Relaxed structures from a DFT study of In on Al's site at the 1/2⟨110⟩ 60° dislocation in Al (Fm-3m)

They can include metastable forms and reference structures, such as a clean host or a free molecule. Learned potentials proposed many of the starting structures, and made any amorphous part.

The defect in the dipole's cell (Al629In), relaxed in PBEsol with the first 429 atoms held:
630
Lattice="43.3893 0 -0.7098 1.2841 27.7781 0.7352 0 0 8.5178" pbc="T T T"
Al 25.912 0.876 -0.267
Al 20.826 1.059 -0.305
Al 22.583 3.271 -0.233
Al 24.313 5.518 -0.17
Al 21.109 7.94 -0.125
Al 22.811 10.21 -0.08
Al 24.48 12.485 -0.044
Al 26.127 14.764 -0.018
Al 29.335 19.42 0.063
Al 27.115 21.808 0.186
Al 3.698 10.674 0.251
Al 32.484 21.824 0.323
Al 28.861 24.051 0.342
Al 23.665 24.211 0.286
Al 25.457 26.413 0.371
Al 30.59 26.328 0.469
Al 34.118 24.101 0.629
Al 2.873 1.386 0.794
Al 4.491 3.717 0.83
Al 37.713 21.954 0.808
Al 39.265 24.295 0.781
Al 44.328 24.488 0.819
Al 41.233 19.77 0.943
Al 42.745 22.14 0.854
Al 8.019 1.49 0.991
Al 23.372 0.953 1.127
Al 18.273 1.177 1.109
Al 13.153 1.408 1.09
Al 9.747 3.768 1.118
Al 6.125 5.994 1.135
Al 36.403 19.545 1.119
Al 25.104 3.194 1.203
Al 20.053 3.373 1.179
Al 14.944 3.61 1.175
Al 21.814 5.596 1.242
Al 16.768 5.804 1.251
Al 11.492 6.012 1.274
Al 23.559 7.853 1.292
Al 18.676 8.045 1.302
Al 13.914 8.303 1.338
Al 9.278 8.399 1.398
Al 20.391 10.314 1.353
Al 15.6 10.571 1.396
Al 22.07 12.585 1.393
Al 17.28 12.84 1.433
Al 23.725 14.857 1.426
Al 31.666 19.453 1.421
Al 10.841 10.766 1.463
Al 12.485 13.056 1.479
Al 18.94 15.113 1.468
Al 14.131 15.335 1.505
Al 9.285 15.421 1.545
Al 25.39 17.122 1.455
Al 20.624 17.385 1.509
Al 15.8 17.611 1.541
Al 27.021 19.411 1.516
Al 2.543 26.828 1.519
Al 4.59 8.361 1.597
Al 6.091 10.733 1.584
Al 7.673 13.087 1.55
Al 4.438 15.35 1.617
Al 1.169 17.57 1.647
Al 6.042 17.709 1.586
Al 10.927 17.733 1.557
Al 22.338 19.655 1.564
Al 2.744 19.945 1.594
Al 17.502 19.881 1.586
Al 12.593 20.028 1.586
Al 7.667 20.05 1.58
Al 29.827 21.796 1.633
Al 24.432 21.901 1.617
Al 19.306 22.127 1.638
Al 4.342 22.299 1.57
Al 14.298 22.302 1.631
Al 9.317 22.37 1.6
Al 5.97 24.639 1.578
Al 7.621 26.969 1.622
Al 2.851 12.971 1.67
Al 26.252 24.1 1.717
Al 21.102 24.333 1.704
Al 16.026 24.549 1.694
Al 10.992 24.67 1.651
Al 12.698 26.944 1.728
Al 28.019 26.343 1.823
Al 22.895 26.523 1.777
Al 17.784 26.762 1.766
Al 31.489 24.067 1.857
Al 35.144 21.873 2.079
Al 36.709 24.197 2.152
Al 41.802 24.394 2.223
Al 5.437 1.463 2.298
Al 43.678 19.864 2.326
Al 40.24 22.048 2.268
Al 7.12 3.751 2.441
Al 42.132 17.473 2.403
Al 38.805 19.665 2.425
Al 20.826 1.059 2.534
Al 15.714 1.298 2.523
Al 10.59 1.477 2.476
Al 25.912 0.876 2.572
Al 22.583 3.271 2.606
Al 17.508 3.488 2.596
Al 12.357 3.721 2.583
Al 24.312 5.518 2.669
Al 19.304 5.694 2.663
Al 14.176 5.92 2.684
Al 8.78 6.023 2.666
Al 21.109 7.94 2.714
Al 16.274 8.166 2.736
Al 34.022 19.457 2.706
Al 11.592 8.408 2.785
Al 22.811 10.21 2.76
Al 17.988 10.436 2.791
Al 13.221 10.698 2.846
Al 24.48 12.485 2.796
Al 19.672 12.708 2.832
Al 26.127 14.764 2.822
Al 27.771 17.053 2.838
Al 6.946 8.365 2.88
Al 8.466 10.761 2.934
Al 14.886 12.964 2.875
Al 10.078 13.096 2.929
Al 21.332 14.981 2.868
Al 16.541 15.235 2.907
Al 11.711 15.399 2.942
Al 23.012 17.25 2.905
Al 18.22 17.507 2.947
Al 29.335 19.42 2.902
Al 5.264 13.044 3.023
Al 6.861 15.402 2.995
Al 3.602 17.651 3.031
Al 8.484 17.739 2.988
Al 13.367 17.689 2.969
Al 24.698 19.518 2.963
Al 19.935 19.776 2.998
Al 5.204 20.01 3.003
Al 15.051 19.967 3.008
Al 10.131 20.057 3.002
Al 27.115 21.808 3.026
Al 1.852 22.226 2.984
Al 6.83 22.35 3.002
Al 11.806 22.353 3.037
Al 3.457 24.572 2.968
Al 8.481 24.676 3.034
Al 5.082 26.911 2.983
Al 3.698 10.674 3.091
Al 2.017 15.271 3.087
Al 21.842 22.017 3.05
Al 16.796 22.224 3.058
Al 23.665 24.211 3.125
Al 18.557 24.448 3.121
Al 13.506 24.626 3.097
Al 10.161 26.978 3.105
Al 32.484 21.824 3.162
Al 28.861 24.051 3.181
Al 25.457 26.413 3.21
Al 20.337 26.644 3.191
Al 15.237 26.868 3.173
Al 30.59 26.328 3.308
Al 34.118 24.101 3.468
Al 2.873 1.386 3.633
Al 37.713 21.954 3.647
Al 39.265 24.295 3.62
Al 4.491 3.717 3.669
Al 42.745 22.14 3.694
Al 44.328 24.488 3.658
Al 8.019 1.49 3.83
Al 41.233 19.77 3.782
Al 18.273 1.177 3.948
Al 13.153 1.408 3.929
Al 23.372 0.953 3.966
Al 25.104 3.194 4.042
Al 20.053 3.373 4.018
Al 14.944 3.61 4.014
Al 9.747 3.768 3.958
Al 6.125 5.994 3.974
Al 36.403 19.545 3.958
Al 21.814 5.596 4.082
Al 16.768 5.804 4.09
Al 11.492 6.012 4.114
Al 23.559 7.853 4.131
Al 18.676 8.045 4.142
Al 13.914 8.303 4.177
Al 9.278 8.399 4.238
Al 20.391 10.314 4.192
Al 15.6 10.571 4.235
Al 22.07 12.585 4.233
Al 10.841 10.766 4.302
Al 17.28 12.84 4.272
Al 12.485 13.056 4.318
Al 23.725 14.857 4.265
Al 18.94 15.113 4.308
Al 14.131 15.335 4.344
Al 25.39 17.122 4.294
Al 20.624 17.385 4.349
Al 31.666 19.453 4.26
Al 4.59 8.361 4.436
Al 6.091 10.733 4.423
Al 7.673 13.087 4.389
Al 9.285 15.421 4.384
Al 15.8 17.611 4.38
Al 6.042 17.709 4.425
Al 10.927 17.733 4.397
Al 27.021 19.411 4.355
Al 22.338 19.655 4.403
Al 2.744 19.945 4.433
Al 17.502 19.881 4.426
Al 12.593 20.028 4.425
Al 7.667 20.05 4.419
Al 4.342 22.299 4.409
Al 9.317 22.37 4.44
Al 5.97 24.639 4.417
Al 2.543 26.828 4.358
Al 2.851 12.971 4.509
Al 4.438 15.35 4.456
Al 1.169 17.57 4.487
Al 29.827 21.796 4.472
Al 24.432 21.901 4.456
Al 19.306 22.127 4.477
Al 14.298 22.302 4.47
Al 21.102 24.333 4.543
Al 16.026 24.549 4.533
Al 10.992 24.67 4.49
Al 7.621 26.969 4.461
Al 26.252 24.1 4.556
Al 22.895 26.523 4.617
Al 17.784 26.762 4.605
Al 12.698 26.944 4.567
Al 31.489 24.067 4.696
Al 28.019 26.343 4.662
Al 35.144 21.873 4.918
Al 36.709 24.197 4.991
Al 5.437 1.463 5.137
Al 40.24 22.048 5.107
Al 41.802 24.394 5.062
Al 42.132 17.473 5.243
Al 43.678 19.864 5.165
Al 10.59 1.477 5.316
Al 7.12 3.751 5.281
Al 38.805 19.665 5.265
Al 25.912 0.876 5.411
Al 20.826 1.059 5.374
Al 15.714 1.298 5.362
Al 22.583 3.271 5.445
Al 17.508 3.488 5.436
Al 12.357 3.721 5.422
Al 24.312 5.518 5.508
Al 19.304 5.694 5.502
Al 14.176 5.92 5.523
Al 8.78 6.023 5.506
Al 34.022 19.457 5.545
Al 21.109 7.94 5.553
Al 16.274 8.166 5.576
Al 11.592 8.408 5.624
Al 22.811 10.21 5.599
Al 17.988 10.436 5.63
Al 24.48 12.485 5.635
Al 6.946 8.365 5.72
Al 13.221 10.698 5.685
Al 19.672 12.708 5.671
Al 14.886 12.964 5.714
Al 26.127 14.764 5.661
Al 21.332 14.981 5.707
Al 16.541 15.235 5.746
Al 27.771 17.053 5.677
Al 23.012 17.25 5.744
Al 29.335 19.42 5.742
Al 8.466 10.761 5.773
Al 10.078 13.096 5.768
Al 6.861 15.402 5.835
Al 11.711 15.399 5.781
Al 18.22 17.507 5.787
Al 8.484 17.739 5.827
Al 13.367 17.689 5.809
Al 24.698 19.518 5.802
Al 19.935 19.776 5.837
Al 5.204 20.01 5.842
Al 15.051 19.967 5.847
Al 10.131 20.057 5.841
Al 1.852 22.226 5.823
Al 6.83 22.35 5.841
Al 3.457 24.572 5.807
Al 5.082 26.911 5.823
Al 3.698 10.674 5.93
Al 5.264 13.044 5.863
Al 2.017 15.271 5.926
Al 3.602 17.651 5.871
Al 27.115 21.808 5.865
Al 21.842 22.017 5.889
Al 16.796 22.224 5.897
Al 11.806 22.353 5.877
Al 13.506 24.626 5.936
Al 8.481 24.676 5.873
Al 10.161 26.978 5.945
Al 32.484 21.824 6.002
Al 28.861 24.051 6.02
Al 23.665 24.211 5.965
Al 18.557 24.448 5.96
Al 25.457 26.413 6.049
Al 20.337 26.644 6.031
Al 15.237 26.868 6.012
Al 30.59 26.328 6.147
Al 34.118 24.101 6.307
Al 2.873 1.386 6.472
Al 4.491 3.717 6.508
Al 37.713 21.954 6.486
Al 42.745 22.14 6.533
Al 39.265 24.295 6.459
Al 44.328 24.488 6.497
Al 41.233 19.77 6.622
Al 8.019 1.49 6.669
Al 23.372 0.953 6.806
Al 18.273 1.177 6.787
Al 13.153 1.408 6.769
Al 9.747 3.768 6.797
Al 6.125 5.994 6.814
Al 36.403 19.545 6.797
Al 25.104 3.194 6.882
Al 20.053 3.373 6.858
Al 14.944 3.61 6.853
Al 21.814 5.596 6.921
Al 16.768 5.804 6.929
Al 11.493 6.012 6.953
Al 23.559 7.853 6.971
Al 18.676 8.045 6.981
Al 13.914 8.303 7.016
Al 20.391 10.314 7.032
Al 9.278 8.399 7.077
Al 15.6 10.571 7.074
Al 10.841 10.766 7.142
Al 22.07 12.585 7.072
Al 17.28 12.84 7.112
Al 23.725 14.857 7.105
Al 18.94 15.113 7.147
Al 25.39 17.122 7.134
Al 31.666 19.453 7.1
Al 7.673 13.087 7.228
Al 12.485 13.056 7.157
Al 14.131 15.335 7.183
Al 9.285 15.421 7.223
Al 20.624 17.385 7.188
Al 15.8 17.611 7.219
Al 10.927 17.733 7.236
Al 27.021 19.411 7.194
Al 22.338 19.655 7.243
Al 4.342 22.299 7.248
Al 2.543 26.828 7.197
Al 4.59 8.361 7.275
Al 6.091 10.733 7.262
Al 2.851 12.971 7.348
Al 4.438 15.35 7.295
Al 1.169 17.57 7.326
Al 6.042 17.709 7.265
Al 2.744 19.945 7.273
Al 17.502 19.881 7.265
Al 12.593 20.028 7.264
Al 7.667 20.05 7.258
Al 29.827 21.796 7.312
Al 24.432 21.901 7.295
Al 19.306 22.127 7.316
Al 14.298 22.302 7.31
Al 9.317 22.37 7.279
Al 5.97 24.639 7.256
Al 10.992 24.67 7.33
Al 7.621 26.969 7.301
Al 26.252 24.1 7.396
Al 21.102 24.333 7.382
Al 16.026 24.549 7.372
Al 17.784 26.762 7.445
Al 12.698 26.944 7.406
Al 31.489 24.067 7.536
Al 28.019 26.343 7.502
Al 22.895 26.523 7.456
Al 35.144 21.873 7.758
Al 36.709 24.197 7.831
Al 40.24 22.048 7.947
Al 41.802 24.394 7.901
Al 5.437 1.463 7.977
Al 43.678 19.864 8.005
Al 7.12 3.751 8.12
Al 42.132 17.473 8.082
Al 38.805 19.665 8.104
Al 15.714 1.298 8.202
Al 10.59 1.477 8.155
Al 17.508 3.488 8.275
Al 12.357 3.721 8.262
Al 19.304 5.694 8.341
Al 8.78 6.023 8.345
Al 14.176 5.92 8.362
Al 16.274 8.166 8.415
Al 34.022 19.457 8.385
Al 11.592 8.408 8.464
Al 17.988 10.436 8.47
Al 13.221 10.698 8.524
Al 19.672 12.708 8.511
Al 21.332 14.981 8.546
Al 27.771 17.053 8.516
Al 6.946 8.365 8.559
Al 8.466 10.761 8.613
Al 14.886 12.964 8.553
Al 10.078 13.096 8.607
Al 16.541 15.235 8.586
Al 11.711 15.399 8.621
Al 23.012 17.25 8.583
Al 18.22 17.507 8.626
Al 13.367 17.689 8.648
Al 24.698 19.518 8.641
Al 3.457 24.572 8.647
Al 5.264 13.044 8.702
Al 6.861 15.402 8.674
Al 3.602 17.651 8.71
Al 8.484 17.739 8.667
Al 19.935 19.776 8.677
Al 5.204 20.01 8.681
Al 15.051 19.967 8.687
Al 10.131 20.057 8.68
Al 21.842 22.017 8.728
Al 1.852 22.226 8.663
Al 16.796 22.224 8.737
Al 6.83 22.35 8.681
Al 11.806 22.353 8.716
Al 8.481 24.676 8.713
Al 5.082 26.911 8.662
Al 2.017 15.271 8.766
Al 18.557 24.448 8.8
Al 13.506 24.626 8.776
Al 10.161 26.978 8.784
Al 20.337 26.644 8.87
Al 15.237 26.868 8.852
Al 42.293 10.457 -0.292
Al 39.011 12.648 -0.264
Al 30.987 0.847 -0.161
Al 27.613 3.147 -0.189
Al 40.8 8.047 -0.183
Al 37.443 10.246 -0.193
Al 36.068 0.981 -0.055
Al 32.638 3.177 -0.116
Al 37.686 3.304 -0.057
Al 29.281 5.445 -0.137
Al 34.268 5.518 -0.109
Al 39.276 5.667 -0.095
Al 26.011 7.793 -0.125
Al 30.912 7.768 -0.11
Al 35.866 7.871 -0.083
Al 27.677 10.089 -0.096
Al 32.553 10.12 -0.117
Al 29.321 12.402 -0.083
Al 34.163 12.499 -0.146
Al 30.935 14.737 -0.087
Al 41.162 1.182 -0.002
Al 42.743 3.519 -0.03
Al 2.215 8.272 0.344
Al 0.906 5.861 0.652
Al 35.736 26.428 0.668
Al 40.849 26.625 0.753
Al 42.992 15.173 1.013
Al 39.718 17.367 1.042
Al 41.423 12.759 1.094
Al 38.172 14.953 1.14
Al 28.447 0.84 1.194
Al 43.214 8.152 1.167
Al 39.872 10.346 1.184
Al 36.594 12.55 1.212
Al 34.913 17.15 1.212
Al 33.527 0.904 1.317
Al 30.126 3.141 1.266
Al 35.155 3.242 1.334
Al 26.798 5.466 1.263
Al 31.776 5.466 1.3
Al 36.772 5.576 1.322
Al 41.778 5.764 1.323
Al 28.46 7.764 1.299
Al 33.387 7.813 1.3
Al 38.341 7.949 1.264
Al 25.242 10.133 1.332
Al 30.113 10.086 1.314
Al 34.997 10.184 1.269
Al 31.74 12.428 1.307
Al 33.342 14.793 1.28
Al 38.62 1.07 1.394
Al 40.212 3.413 1.368
Al 26.898 12.422 1.359
Al 28.532 14.725 1.373
Al 30.144 17.06 1.369
Al 1.304 10.571 1.762
Al 33.172 26.354 2.002
Al 1.905 3.619 2.148
Al 38.297 26.525 2.142
Al 0.318 1.286 2.16
Al 3.468 5.944 2.217
Al 43.393 26.729 2.198
Al 43.832 12.871 2.448
Al 42.292 10.456 2.544
Al 40.582 15.064 2.493
Al 37.314 17.252 2.537
Al 27.614 3.147 2.648
Al 40.795 8.048 2.641
Al 39.011 12.65 2.574
Al 35.76 14.858 2.629
Al 30.987 0.847 2.677
Al 32.638 3.177 2.723
Al 29.281 5.445 2.698
Al 34.269 5.519 2.736
Al 39.274 5.665 2.732
Al 26.011 7.793 2.715
Al 30.911 7.769 2.714
Al 35.867 7.875 2.66
Al 27.678 10.09 2.745
Al 32.553 10.12 2.71
Al 37.444 10.249 2.652
Al 34.165 12.496 2.678
Al 32.518 17.092 2.72
Al 36.068 0.979 2.781
Al 41.162 1.182 2.839
Al 37.687 3.299 2.765
Al 42.743 3.519 2.811
Al 29.321 12.402 2.758
Al 30.935 14.737 2.754
Al 2.215 8.272 3.184
Al 0.905 5.862 3.492
Al 35.736 26.428 3.506
Al 40.849 26.625 3.594
Al 41.426 12.763 3.931
Al 42.993 15.174 3.852
Al 39.719 17.368 3.882
Al 28.446 0.839 4.033
Al 43.208 8.152 4.005
Al 39.885 10.356 4.021
Al 36.596 12.57 4.048
Al 38.173 14.958 3.978
Al 30.12 3.137 4.103
Al 26.799 5.466 4.102
Al 31.756 5.457 4.135
Al 36.788 5.526 4.127
Al 28.466 7.764 4.139
Al 33.332 7.804 4.108
Al 38.388 7.958 4.073
Al 34.99 10.233 4.079
Al 31.747 12.422 4.147
Al 33.344 14.787 4.118
Al 34.913 17.148 4.051
Al 33.525 0.898 4.155
Al 38.617 1.074 4.233
Al 35.151 3.227 4.171
Al 40.205 3.418 4.209
Al 41.769 5.767 4.162
Al 25.241 10.132 4.171
Al 30.121 10.083 4.154
Al 26.899 12.422 4.199
Al 28.532 14.725 4.213
Al 30.144 17.06 4.208
Al 1.302 10.571 4.601
Al 33.172 26.353 4.84
Al 0.318 1.287 4.999
Al 1.904 3.619 4.987
Al 38.296 26.525 4.98
Al 43.393 26.729 5.038
Al 3.468 5.944 5.056
Al 43.832 12.871 5.288
Al 40.584 15.068 5.333
Al 42.293 10.456 5.385
Al 39.021 12.667 5.413
Al 37.314 17.252 5.378
Al 30.982 0.842 5.517
Al 27.613 3.147 5.488
Al 29.28 5.444 5.54
In 35.862 7.867 5.548
Al 40.792 8.05 5.487
Al 37.48 10.312 5.486
Al 34.168 12.494 5.525
Al 35.76 14.86 5.471
Al 36.068 0.98 5.622
Al 32.619 3.156 5.562
Al 37.68 3.307 5.613
Al 42.739 3.52 5.649
Al 34.213 5.455 5.573
Al 39.26 5.674 5.576
Al 26.012 7.793 5.554
Al 30.915 7.766 5.561
Al 27.68 10.089 5.583
Al 32.567 10.11 5.555
Al 29.323 12.4 5.596
Al 30.937 14.736 5.592
Al 32.519 17.091 5.558
Al 41.16 1.183 5.677
Al 2.214 8.272 6.023
Al 0.903 5.863 6.33
Al 35.736 26.428 6.345
Al 40.849 26.626 6.433
Al 42.993 15.173 6.692
Al 39.718 17.368 6.721
Al 43.209 8.152 6.845
Al 41.426 12.762 6.774
Al 38.173 14.957 6.821
Al 28.445 0.839 6.873
Al 30.119 3.137 6.946
Al 26.799 5.466 6.942
Al 39.886 10.353 6.865
Al 36.594 12.569 6.894
Al 34.913 17.149 6.891
Al 33.525 0.899 6.997
Al 35.152 3.228 7.015
Al 40.204 3.418 7.046
Al 31.755 5.457 6.981
Al 36.788 5.53 7.033
Al 41.769 5.766 7
Al 28.466 7.764 6.979
Al 33.334 7.803 7.009
Al 38.393 7.955 6.973
Al 25.241 10.133 7.01
Al 30.121 10.082 6.991
Al 34.985 10.235 6.979
Al 26.899 12.421 7.037
Al 31.746 12.422 6.984
Al 33.344 14.788 6.959
Al 30.144 17.06 7.047
Al 38.617 1.075 7.072
Al 28.532 14.725 7.051
Al 1.303 10.571 7.441
Al 33.171 26.353 7.68
Al 0.318 1.286 7.837
Al 1.904 3.619 7.825
Al 38.297 26.526 7.82
Al 3.468 5.944 7.895
Al 43.393 26.729 7.877
Al 43.833 12.871 8.128
Al 40.582 15.064 8.173
Al 37.314 17.252 8.217
Al 35.76 14.859 8.312
Al 32.518 17.092 8.398

The defect in the perfect supercell (Al242In), relaxed in PBEsol with the first 39 atoms held:
243
Lattice="22.1298 0 1.4196 12.2943 20.8642 1.4196 0 0 8.5178" pbc="T T T"
Al 7.377 6.955 1.42
Al 9.016 9.273 1.42
Al 8.196 4.637 2.839
Al 9.836 6.955 2.839
Al 6.557 9.273 2.839
Al 11.475 9.273 2.839
Al 18.032 11.591 2.839
Al 22.949 11.591 2.839
Al 19.671 13.91 2.839
Al 21.31 16.228 2.839
Al 7.377 6.955 4.259
Al 9.016 9.273 4.259
Al 20.491 11.591 4.259
Al 25.408 11.591 4.259
Al 22.13 13.91 4.259
Al 8.196 4.637 5.679
Al 9.836 6.955 5.679
Al 6.557 9.273 5.679
Al 11.475 9.273 5.679
Al 18.032 11.591 5.679
Al 22.949 11.591 5.679
Al 19.671 13.91 5.679
Al 21.31 16.228 5.679
Al 7.377 6.955 7.098
Al 9.016 9.273 7.098
Al 20.491 11.591 7.098
Al 25.408 11.591 7.098
Al 22.13 13.91 7.098
Al 8.196 4.637 8.518
Al 9.836 6.955 8.518
Al 6.557 9.273 8.518
Al 11.475 9.273 8.518
Al 18.032 11.591 8.518
Al 22.949 11.591 8.518
Al 19.671 13.91 8.518
Al 21.31 16.228 8.518
Al 20.491 11.591 9.937
Al 25.408 11.591 9.937
Al 22.13 13.91 9.937
Al 0.071 0.001 0.031
Al 2.49 0 1.427
Al 7.38 0 1.419
Al 12.281 0 1.42
Al 4.108 2.322 1.421
Al 9.015 2.32 1.419
Al 13.926 2.32 1.419
Al 5.74 4.639 1.42
Al 10.652 4.638 1.419
Al 15.567 4.642 1.419
Al 12.292 6.956 1.419
Al 17.207 6.967 1.42
Al 13.933 9.273 1.42
Al 10.656 11.587 1.42
Al 15.575 11.592 1.42
Al 12.3 13.898 1.421
Al 13.94 16.223 1.419
Al 17.142 -0.001 1.45
Al 18.828 2.383 1.452
Al 4.936 0 2.839
Al 9.831 0 2.839
Al 14.723 0 2.846
Al 1.644 2.321 2.84
Al 6.562 2.32 2.839
Al 11.468 2.32 2.838
Al 16.374 2.33 2.846
Al 21.312 2.319 2.838
Al 3.281 4.639 2.839
Al 13.107 4.641 2.838
Al 22.952 4.639 2.841
Al 18.02 4.664 2.847
Al 4.918 6.957 2.839
Al 14.748 6.96 2.839
Al 19.671 6.965 2.841
Al 24.591 6.958 2.84
Al 16.39 9.278 2.84
Al 21.313 9.276 2.84
Al 26.228 9.274 2.839
Al 8.194 11.588 2.84
Al 13.117 11.586 2.84
Al 27.865 11.589 2.839
Al 9.836 13.899 2.841
Al 14.758 13.905 2.838
Al 24.587 13.907 2.839
Al 29.503 13.901 2.841
Al 11.487 16.2 2.847
Al 16.399 16.224 2.838
Al 26.221 16.222 2.841
Al 31.142 16.207 2.842
Al 13.134 18.534 2.847
Al 18.038 18.544 2.838
Al 22.945 18.545 2.84
Al 27.848 18.537 2.842
Al 19.671 0 2.887
Al 32.808 18.481 2.871
Al 2.49 0 4.252
Al 7.381 0.001 4.259
Al 12.276 0 4.259
Al 17.193 0.005 4.259
Al 4.108 2.322 4.257
Al 9.015 2.32 4.259
Al 13.918 2.325 4.259
Al 18.84 2.333 4.259
Al 5.741 4.639 4.258
Al 10.651 4.639 4.259
Al 15.56 4.648 4.259
Al 20.492 4.64 4.259
Al 12.292 6.957 4.26
Al 17.205 6.972 4.259
Al 22.132 6.958 4.259
Al 13.933 9.273 4.259
Al 18.85 9.279 4.259
Al 23.772 9.274 4.259
Al 10.657 11.585 4.259
Al 15.573 11.591 4.259
Al 12.302 13.892 4.259
Al 17.215 13.907 4.259
Al 27.046 13.907 4.26
Al 13.947 16.216 4.259
Al 18.855 16.226 4.259
Al 23.766 16.226 4.26
Al 28.684 16.225 4.259
Al 15.589 18.539 4.259
Al 20.491 18.545 4.259
Al 25.398 18.542 4.261
Al 30.324 18.545 4.256
Al 12.314 20.86 4.26
Al 0.07 0.002 5.648
Al 19.671 0 5.631
Al 4.931 0 5.679
Al 9.832 0 5.679
Al 14.722 0 5.671
Al 1.659 2.328 5.676
Al 6.562 2.32 5.679
Al 11.468 2.321 5.679
Al 16.373 2.33 5.671
Al 21.312 2.32 5.681
Al 3.285 4.643 5.677
Al 13.108 4.641 5.68
Al 22.952 4.639 5.678
Al 18.02 4.664 5.671
Al 4.919 6.957 5.679
Al 14.749 6.96 5.68
Al 19.67 6.965 5.677
Al 24.591 6.958 5.678
Al 16.39 9.278 5.678
Al 21.312 9.276 5.678
Al 26.228 9.274 5.679
Al 8.194 11.588 5.678
Al 13.117 11.586 5.678
Al 27.864 11.59 5.679
Al 9.836 13.899 5.677
Al 14.758 13.905 5.679
Al 24.588 13.908 5.679
Al 29.504 13.906 5.679
Al 11.487 16.2 5.671
Al 16.399 16.224 5.68
Al 26.226 16.226 5.678
Al 31.145 16.224 5.678
Al 13.133 18.535 5.672
Al 18.039 18.545 5.68
Al 22.944 18.545 5.679
Al 27.862 18.543 5.678
Al 32.797 18.531 5.679
Al 2.486 0.003 7.098
Al 7.38 0 7.098
Al 12.281 0.001 7.098
Al 17.141 -0.001 7.067
Al 4.109 2.322 7.099
Al 9.015 2.32 7.098
Al 13.925 2.321 7.099
Al 18.828 2.384 7.067
Al 5.741 4.639 7.099
Al 10.652 4.638 7.099
Al 15.567 4.642 7.099
Al 20.494 4.657 7.096
Al 12.292 6.956 7.099
Al 17.207 6.967 7.097
Al 22.134 6.963 7.097
Al 13.932 9.273 7.098
Al 18.851 9.277 7.098
Al 23.772 9.276 7.098
Al 10.655 11.587 7.098
Al 15.574 11.591 7.098
Al 12.3 13.897 7.098
Al 17.215 13.908 7.099
Al 27.046 13.907 7.097
Al 13.94 16.223 7.099
Al 18.854 16.227 7.099
Al 23.766 16.226 7.098
Al 28.684 16.225 7.097
Al 15.581 18.544 7.099
Al 20.492 18.545 7.099
Al 25.398 18.543 7.097
Al 30.324 18.546 7.1
Al 4.931 0 8.518
Al 9.832 0 8.518
In 19.671 0 8.518
Al 1.659 2.327 8.521
Al 6.561 2.32 8.518
Al 11.47 2.32 8.517
Al 16.387 2.32 8.518
Al 21.356 2.379 8.518
Al 3.286 4.642 8.52
Al 13.111 4.639 8.518
Al 18.025 4.661 8.518
Al 22.965 4.658 8.518
Al 4.92 6.958 8.518
Al 14.75 6.958 8.518
Al 19.672 6.965 8.518
Al 24.595 6.963 8.519
Al 16.391 9.277 8.518
Al 21.312 9.276 8.518
Al 26.229 9.275 8.518
Al 8.194 11.588 8.518
Al 13.116 11.587 8.518
Al 27.865 11.589 8.517
Al 9.835 13.899 8.518
Al 14.757 13.906 8.518
Al 24.587 13.906 8.517
Al 29.502 13.901 8.516
Al 11.482 16.203 8.518
Al 16.396 16.226 8.518
Al 26.221 16.222 8.516
Al 31.143 16.207 8.515
Al 13.119 18.545 8.518
Al 18.036 18.545 8.518
Al 22.945 18.544 8.517
Al 27.847 18.537 8.515
Al 32.808 18.481 8.486
Al 20.493 4.657 9.94
Al 22.134 6.963 9.94
Al 18.851 9.277 9.938
Al 23.771 9.276 9.938
Al 17.215 13.908 9.937
Al 27.042 13.902 9.937
Al 18.854 16.227 9.937
Al 23.765 16.226 9.937
Al 28.671 16.207 9.937
Al 15.581 18.544 9.937
Al 20.491 18.545 9.937
Al 25.397 18.543 9.937
Al 30.281 18.485 9.937
Al 27.021 20.861 9.937
